Relaxed structures from a DFT study of interstitial Cr at the Frank partial of vacancy type in Si (Fd-3m)

They can include metastable forms and reference structures, such as a clean host or a free molecule. Learned potentials proposed many of the starting structures, and made any amorphous part.

The defect in the perfect supercell (CrSi576, net moment 4 μB), relaxed in r2SCAN:
577
Lattice="20.0042 -18.8602 0 20.0042 18.8602 0 0 0 15.3993" pbc="T T T"
Si 20.004 -16.503 0.001
Si 22.227 -15.718 0.002
Si 15.559 -13.358 0
Si 22.225 -13.36 0.003
Si 17.782 -12.573 0.001
Si 24.447 -12.575 0.005
Si 11.115 -10.215 0
Si 17.781 -10.216 0.002
Si 24.437 -10.217 0.006
Si 13.337 -9.43 0.001
Si 20.003 -9.43 0.003
Si 26.655 -9.425 0.017
Si 13.337 -7.072 0.001
Si 20.003 -7.072 0.002
Si 26.663 -7.069 0.003
Si 8.892 -6.286 0
Si 15.559 -6.287 0.002
Si 22.225 -6.286 0.002
Si 28.886 -6.285 0.01
Si 8.892 -3.929 0.001
Si 15.56 -3.93 0.003
Si 22.226 -3.929 0.002
Si 28.888 -3.927 -0.001
Si 35.564 -3.929 -0.001
Si 4.447 -3.143 0
Si 11.115 -3.144 0.002
Si 17.782 -3.144 0.003
Si 24.447 -3.142 0.001
Si 31.105 -3.131 0.012
Si 4.447 -0.786 0.001
Si 11.115 -0.786 0.003
Si 17.783 -0.788 0.002
Si 24.449 -0.785 0
Si 31.115 -0.774 0.001
Si 37.786 -0.786 -0.001
Si 0.001 -0.001 -0.001
Si 6.67 0 0.002
Si 13.338 -0.002 0.004
Si 20.005 -0.001 0.001
Si 26.671 0.002 -0.001
Si 33.341 0.003 -0.001
Si 6.669 2.357 0.003
Si 13.339 2.354 0.005
Si 20.006 2.357 0.001
Si 33.34 2.36 -0.001
Si 8.893 3.141 0.005
Si 15.561 3.139 0.004
Si 22.228 3.144 -0.001
Si 28.894 3.146 -0.002
Si 35.564 3.145 -0.001
Si 8.892 5.499 0.008
Si 15.565 5.496 0.002
Si 11.119 6.278 0.003
Si 17.786 6.284 -0.001
Si 31.118 6.288 -0.001
Si 11.108 8.631 0.017
Si 26.674 9.432 -0.001
Si 13.343 11.792 0.006
Si 26.674 11.789 -0.001
Si 13.384 9.388 0.089
Si 18.893 -15.717 1.926
Si 18.892 -13.36 1.926
Si 25.56 -13.36 1.929
Si 14.448 -12.573 1.925
Si 21.115 -12.574 1.928
Si 14.448 -10.215 1.926
Si 21.111 -10.216 1.929
Si 27.778 -10.218 1.931
Si 10.004 -9.429 1.924
Si 16.67 -9.43 1.927
Si 23.332 -9.429 1.932
Si 29.998 -9.425 1.93
Si 10.004 -7.072 1.925
Si 16.67 -7.073 1.927
Si 23.333 -7.072 1.929
Si 29.998 -7.07 1.929
Si 12.226 -6.287 1.926
Si 18.893 -6.287 1.927
Si 25.554 -6.285 1.929
Si 32.218 -6.288 1.923
Si 5.558 -3.929 1.925
Si 12.226 -3.929 1.927
Si 18.893 -3.93 1.927
Si 25.557 -3.927 1.926
Si 32.229 -3.928 1.924
Si 7.781 -3.143 1.926
Si 14.449 -3.145 1.928
Si 21.115 -3.143 1.927
Si 27.778 -3.141 1.926
Si 34.451 -3.143 1.923
Si 1.112 -0.786 1.924
Si 7.781 -0.786 1.927
Si 14.449 -0.788 1.928
Si 21.116 -0.786 1.926
Si 27.781 -0.783 1.924
Si 34.452 -0.785 1.923
Si 3.335 0 1.926
Si 10.004 -0.002 1.928
Si 16.672 -0.003 1.928
Si 23.338 0.001 1.925
Si 30.003 0.006 1.926
Si 36.675 0 1.923
Si 3.334 2.357 1.927
Si 10.004 2.355 1.93
Si 16.673 2.354 1.928
Si 23.339 2.358 1.924
Si 30.005 2.363 1.924
Si 36.674 2.358 1.924
Si 5.557 3.143 1.928
Si 12.227 3.139 1.93
Si 18.894 3.142 1.926
Si 25.561 3.145 1.923
Si 32.229 3.145 1.924
Si 12.225 5.496 1.932
Si 18.896 5.5 1.924
Si 25.562 5.503 1.923
Si 32.23 5.503 1.924
Si 7.778 6.286 1.93
Si 14.453 6.264 1.933
Si 21.118 6.287 1.923
Si 27.784 6.289 1.923
Si 21.118 8.645 1.921
Si 27.786 8.646 1.923
Si 16.695 9.433 1.926
Si 23.34 9.431 1.922
Si 16.671 11.79 1.922
Si 23.34 11.788 1.923
Si 18.895 12.574 1.921
Si 25.563 12.574 1.924
Si 18.895 14.931 1.923
Si 21.117 15.717 1.923
Si 14.488 8.617 1.988
Si 15.559 -13.359 3.85
Si 11.115 -10.215 3.849
Si 8.893 -6.286 3.85
Si 28.892 -3.927 3.849
Si 35.564 -3.928 3.847
Si 4.447 -3.143 3.85
Si 31.115 -3.142 3.848
Si 24.449 -0.784 3.849
Si 31.117 -0.784 3.847
Si 37.787 -0.785 3.848
Si 0.001 0 3.849
Si 26.671 0.003 3.848
Si 33.34 0.001 3.848
Si 20.006 2.356 3.85
Si 26.672 2.36 3.848
Si 33.34 2.359 3.848
Si 22.228 3.144 3.849
Si 28.894 3.147 3.849
Si 35.563 3.144 3.849
Si 22.23 5.501 3.848
Si 28.895 5.504 3.849
Si 24.451 6.288 3.848
Si 31.118 6.288 3.849
Si 24.453 8.645 3.846
Si 20.013 9.431 3.85
Si 26.675 9.432 3.848
Si 13.336 11.791 3.847
Si 20.006 11.789 3.847
Si 26.674 11.789 3.849
Si 15.559 12.575 3.846
Si 22.229 12.574 3.847
Si 22.229 14.932 3.848
Si 17.783 15.717 3.847
Si 20.005 -16.503 3.85
Si 22.227 -15.717 3.851
Si 22.227 -13.359 3.852
Si 17.782 -12.573 3.851
Si 24.449 -12.573 3.853
Si 17.78 -10.216 3.852
Si 24.446 -10.216 3.854
Si 13.337 -9.429 3.85
Si 20.002 -9.43 3.854
Si 26.667 -9.429 3.854
Si 13.337 -7.072 3.851
Si 20.002 -7.073 3.853
Si 26.667 -7.072 3.852
Si 15.559 -6.287 3.852
Si 22.223 -6.286 3.853
Si 28.889 -6.284 3.853
Si 8.893 -3.929 3.851
Si 15.56 -3.93 3.853
Si 22.225 -3.929 3.852
Si 11.115 -3.144 3.852
Si 17.782 -3.146 3.852
Si 24.447 -3.142 3.851
Si 4.447 -0.786 3.85
Si 11.115 -0.787 3.853
Si 17.783 -0.789 3.852
Si 6.67 0 3.852
Si 13.338 -0.003 3.854
Si 20.005 -0.001 3.851
Si 6.669 2.357 3.853
Si 13.338 2.354 3.855
Si 8.892 3.142 3.853
Si 15.563 3.135 3.855
Si 8.89 5.499 3.854
Si 15.567 5.49 3.859
Si 11.112 6.285 3.854
Si 17.786 6.284 3.85
Si 11.109 8.642 3.852
Si 17.794 8.642 3.854
Si 13.328 9.434 3.864
Si 18.893 -15.716 5.775
Si 18.893 -13.359 5.776
Si 25.561 -13.359 5.778
Si 14.448 -12.573 5.775
Si 21.115 -12.573 5.777
Si 14.447 -10.215 5.775
Si 21.114 -10.216 5.778
Si 27.781 -10.215 5.778
Si 10.004 -9.429 5.774
Si 16.669 -9.43 5.777
Si 23.336 -9.429 5.778
Si 30.002 -9.428 5.777
Si 10.004 -7.072 5.775
Si 16.67 -7.073 5.777
Si 23.336 -7.072 5.777
Si 30.004 -7.07 5.774
Si 12.226 -6.287 5.776
Si 18.891 -6.287 5.778
Si 25.557 -6.285 5.777
Si 32.226 -6.282 5.772
Si 5.559 -3.929 5.774
Si 12.226 -3.93 5.777
Si 18.892 -3.93 5.777
Si 25.559 -3.927 5.775
Si 32.228 -3.925 5.772
Si 7.781 -3.143 5.775
Si 14.449 -3.145 5.778
Si 21.114 -3.143 5.777
Si 27.78 -3.14 5.773
Si 34.451 -3.141 5.771
Si 1.113 -0.786 5.774
Si 7.781 -0.786 5.776
Si 14.449 -0.788 5.778
Si 21.116 -0.786 5.775
Si 27.782 -0.783 5.772
Si 34.452 -0.784 5.772
Si 3.335 0 5.775
Si 10.004 -0.001 5.777
Si 16.673 -0.006 5.777
Si 23.337 0.002 5.774
Si 30.005 0.003 5.772
Si 36.675 0.001 5.773
Si 3.335 2.358 5.776
Si 10.003 2.357 5.778
Si 16.675 2.35 5.777
Si 23.339 2.359 5.774
Si 30.006 2.36 5.772
Si 36.675 2.358 5.774
Si 5.558 3.143 5.777
Si 12.226 3.142 5.778
Si 18.896 3.141 5.775
Si 25.56 3.146 5.773
Si 32.229 3.145 5.773
Si 12.225 5.5 5.778
Si 18.898 5.498 5.774
Si 25.562 5.503 5.773
Si 32.229 5.502 5.774
Si 7.779 6.287 5.778
Si 14.448 6.283 5.777
Si 21.12 6.287 5.773
Si 27.784 6.29 5.773
Si 14.453 8.641 5.774
Si 21.125 8.644 5.772
Si 27.785 8.647 5.773
Si 16.675 9.432 5.772
Si 23.346 9.431 5.772
Si 16.672 11.789 5.771
Si 23.342 11.789 5.772
Si 18.895 12.575 5.771
Si 25.564 12.574 5.773
Si 18.895 14.932 5.772
Si 21.118 15.717 5.773
Si 20.005 -16.502 7.7
Si 22.228 -15.716 7.701
Si 15.559 -13.359 7.7
Si 22.227 -13.359 7.702
Si 17.782 -12.573 7.7
Si 24.45 -12.573 7.702
Si 11.114 -10.215 7.699
Si 17.78 -10.216 7.701
Si 24.448 -10.215 7.702
Si 13.337 -9.43 7.7
Si 20.002 -9.43 7.701
Si 26.671 -9.428 7.702
Si 13.336 -7.072 7.701
Si 20.003 -7.072 7.702
Si 26.67 -7.07 7.701
Si 8.893 -6.286 7.7
Si 15.559 -6.287 7.702
Si 22.225 -6.286 7.702
Si 28.891 -6.281 7.696
Si 8.892 -3.929 7.701
Si 15.559 -3.93 7.703
Si 22.226 -3.929 7.701
Si 28.893 -3.924 7.697
Si 35.565 -3.927 7.695
Si 4.448 -3.143 7.699
Si 11.115 -3.144 7.702
Si 17.782 -3.145 7.703
Si 24.448 -3.141 7.699
Si 31.115 -3.138 7.695
Si 4.447 -0.785 7.7
Si 11.115 -0.786 7.702
Si 17.783 -0.788 7.703
Si 24.449 -0.784 7.698
Si 31.117 -0.781 7.696
Si 37.787 -0.785 7.698
Si 0.001 0.001 7.699
Si 6.67 0 7.701
Si 13.338 -0.001 7.703
Si 20.005 -0.001 7.701
Si 26.671 0.004 7.697
Si 33.34 0.002 7.697
Si 6.669 2.358 7.702
Si 13.338 2.357 7.703
Si 20.006 2.357 7.7
Si 26.672 2.361 7.697
Si 33.34 2.359 7.698
Si 8.892 3.143 7.703
Si 15.562 3.136 7.7
Si 22.228 3.144 7.699
Si 28.894 3.147 7.696
Si 35.563 3.144 7.699
Si 8.891 5.501 7.702
Si 15.567 5.491 7.695
Si 22.23 5.501 7.699
Si 28.895 5.504 7.697
Si 11.113 6.287 7.703
Si 17.787 6.285 7.698
Si 24.451 6.288 7.698
Si 31.118 6.288 7.698
Si 11.112 8.644 7.702
Si 17.795 8.642 7.69
Si 24.454 8.645 7.698
Si 13.331 9.438 7.685
Si 20.014 9.431 7.694
Si 26.675 9.432 7.698
Si 13.337 11.794 7.697
Si 20.009 11.788 7.695
Si 26.674 11.789 7.699
Si 15.56 12.577 7.695
Si 22.231 12.574 7.696
Si 22.23 14.932 7.697
Si 17.784 15.718 7.696
Si 18.893 -15.716 9.625
Si 18.893 -13.359 9.625
Si 25.561 -13.359 9.627
Si 14.448 -12.572 9.624
Si 21.115 -12.573 9.626
Si 14.448 -10.215 9.625
Si 21.112 -10.216 9.626
Si 27.784 -10.216 9.626
Si 10.004 -9.429 9.624
Si 16.67 -9.43 9.626
Si 23.333 -9.428 9.624
Si 30.005 -9.419 9.626
Si 10.003 -7.072 9.625
Si 16.67 -7.073 9.627
Si 23.336 -7.071 9.626
Si 30.002 -7.065 9.62
Si 12.226 -6.286 9.626
Si 18.892 -6.287 9.627
Si 25.557 -6.282 9.624
Si 32.222 -6.28 9.62
Si 5.559 -3.929 9.624
Si 12.226 -3.929 9.627
Si 18.893 -3.93 9.627
Si 25.558 -3.925 9.624
Si 32.23 -3.922 9.618
Si 7.781 -3.143 9.625
Si 14.448 -3.144 9.627
Si 21.115 -3.143 9.626
Si 27.78 -3.137 9.621
Si 34.453 -3.141 9.619
Si 1.113 -0.785 9.623
Si 7.781 -0.786 9.626
Si 14.449 -0.786 9.627
Si 21.116 -0.786 9.625
Si 27.781 -0.78 9.621
Si 34.453 -0.783 9.621
Si 3.336 0 9.625
Si 10.004 -0.001 9.627
Si 16.672 -0.001 9.627
Si 23.338 0.001 9.624
Si 30.003 0.007 9.618
Si 36.676 0.001 9.622
Si 3.335 2.358 9.626
Si 10.004 2.357 9.627
Si 16.672 2.357 9.627
Si 23.339 2.358 9.624
Si 30.005 2.363 9.621
Si 36.675 2.359 9.623
Si 5.558 3.144 9.627
Si 12.226 3.142 9.629
Si 18.895 3.143 9.625
Si 25.561 3.145 9.623
Si 32.229 3.146 9.622
Si 12.224 5.501 9.627
Si 18.896 5.5 9.624
Si 25.562 5.502 9.623
Si 32.23 5.503 9.623
Si 7.78 6.287 9.627
Si 14.454 6.264 9.623
Si 21.118 6.287 9.623
Si 27.785 6.289 9.623
Si 14.488 8.617 9.56
Si 21.121 8.645 9.621
Si 27.786 8.646 9.623
Si 16.695 9.434 9.616
Si 23.343 9.431 9.622
Si 16.676 11.791 9.617
Si 23.341 11.788 9.622
Si 18.899 12.574 9.619
Si 25.563 12.574 9.623
Si 18.896 14.932 9.62
Si 21.119 15.717 9.622
Si 20.004 -16.503 11.549
Si 15.559 -13.358 11.549
Si 11.114 -10.215 11.549
Si 24.438 -10.216 11.549
Si 26.657 -9.422 11.537
Si 26.668 -7.066 11.55
Si 8.892 -6.286 11.55
Si 28.89 -6.278 11.539
Si 28.89 -3.921 11.546
Si 35.566 -3.928 11.542
Si 4.447 -3.143 11.549
Si 24.448 -3.141 11.549
Si 31.108 -3.128 11.532
Si 4.447 -0.785 11.55
Si 24.449 -0.784 11.549
Si 31.115 -0.772 11.544
Si 37.787 -0.785 11.547
Si 0.001 0 11.548
Si 26.671 0.002 11.548
Si 33.341 0.004 11.545
Si 26.672 2.36 11.548
Si 33.341 2.361 11.547
Si 22.228 3.144 11.549
Si 28.894 3.146 11.547
Si 35.564 3.145 11.548
Si 22.229 5.501 11.548
Si 28.895 5.503 11.548
Si 17.786 6.285 11.549
Si 24.451 6.288 11.548
Si 31.118 6.288 11.549
Si 11.112 8.638 11.542
Si 17.789 8.641 11.547
Si 24.452 8.646 11.547
Si 13.393 9.4 11.46
Si 20.01 9.431 11.546
Si 26.674 9.432 11.548
Si 13.347 11.798 11.532
Si 20.009 11.788 11.544
Si 26.674 11.789 11.548
Si 15.569 12.573 11.546
Si 22.23 12.574 11.546
Si 22.229 14.932 11.547
Si 17.785 15.717 11.545
Si 22.227 -15.717 11.551
Si 22.226 -13.36 11.551
Si 17.782 -12.573 11.55
Si 24.448 -12.574 11.551
Si 17.781 -10.215 11.551
Si 13.337 -9.429 11.55
Si 20.003 -9.43 11.552
Si 13.337 -7.072 11.551
Si 20.003 -7.072 11.552
Si 15.559 -6.287 11.552
Si 22.225 -6.285 11.551
Si 8.892 -3.929 11.55
Si 15.56 -3.929 11.552
Si 22.226 -3.928 11.551
Si 11.115 -3.143 11.552
Si 17.782 -3.144 11.552
Si 11.115 -0.786 11.552
Si 17.783 -0.787 11.552
Si 6.67 0 11.551
Si 13.338 -0.001 11.553
Si 20.005 0 11.55
Si 6.669 2.358 11.552
Si 13.339 2.356 11.553
Si 20.006 2.357 11.55
Si 8.893 3.143 11.553
Si 15.561 3.141 11.554
Si 8.892 5.501 11.55
Si 15.565 5.499 11.555
Si 11.119 6.283 11.559
Si 18.895 -15.715 13.475
Si 18.893 -13.358 13.475
Si 25.553 -13.366 13.477
Si 14.448 -12.573 13.474
Si 21.116 -12.573 13.476
Si 14.448 -10.215 13.475
Si 21.113 -10.216 13.476
Si 27.711 -10.241 13.477
Si 29.905 -9.454 13.483
Si 10.003 -9.429 13.474
Si 16.67 -9.43 13.476
Si 23.334 -9.428 13.477
Si 10.003 -7.072 13.475
Si 16.67 -7.072 13.476
Si 23.336 -7.071 13.476
Si 29.979 -7.052 13.474
Si 12.226 -6.286 13.476
Si 18.892 -6.287 13.477
Si 25.557 -6.283 13.476
Si 32.218 -6.183 13.465
Si 5.558 -3.929 13.474
Si 12.226 -3.929 13.476
Si 18.893 -3.929 13.476
Si 25.557 -3.926 13.475
Si 32.229 -3.852 13.472
Si 7.781 -3.143 13.475
Si 14.449 -3.144 13.477
Si 21.115 -3.143 13.476
Si 27.779 -3.14 13.473
Si 34.471 -3.131 13.469
Si 1.112 -0.787 13.473
Si 7.781 -0.786 13.476
Si 14.449 -0.787 13.477
Si 21.116 -0.786 13.475
Si 27.782 -0.783 13.473
Si 34.456 -0.774 13.472
Si 3.334 -0.002 13.475
Si 10.004 -0.001 13.477
Si 16.672 -0.002 13.477
Si 23.338 0.001 13.474
Si 30.003 0.005 13.472
Si 36.679 0.005 13.472
Si 3.332 2.355 13.476
Si 10.004 2.357 13.478
Si 16.673 2.355 13.477
Si 23.339 2.358 13.474
Si 30.006 2.362 13.473
Si 36.676 2.361 13.473
Si 5.555 3.138 13.477
Si 12.228 3.138 13.479
Si 18.895 3.142 13.475
Si 25.561 3.145 13.473
Si 32.229 3.145 13.473
Si 12.227 5.495 13.48
Si 18.897 5.499 13.474
Si 25.562 5.503 13.473
Si 32.23 5.503 13.473
Si 7.775 6.266 13.479
Si 14.447 6.281 13.48
Si 21.118 6.287 13.473
Si 27.784 6.289 13.473
Si 14.459 8.638 13.474
Si 21.12 8.645 13.471
Si 27.785 8.646 13.473
Si 16.676 9.434 13.468
Si 23.341 9.431 13.472
Cr 12.225 10.216 13.475
Si 16.677 11.789 13.468
Si 23.34 11.788 13.472
Si 18.899 12.574 13.469
Si 25.563 12.574 13.473
Si 18.894 14.931 13.471
Si 21.117 15.716 13.472
Si 26.672 2.36 15.398
Si 22.229 5.501 15.398
Si 28.895 5.503 15.398
Si 24.451 6.288 15.397
Si 17.786 8.641 15.393
Si 24.452 8.646 15.397
Si 20.008 9.43 15.394
Si 20.007 11.788 15.396
Si 15.564 12.571 15.389
Si 22.229 12.574 15.397
Si 22.228 14.931 15.398
Si 17.783 15.716 15.396
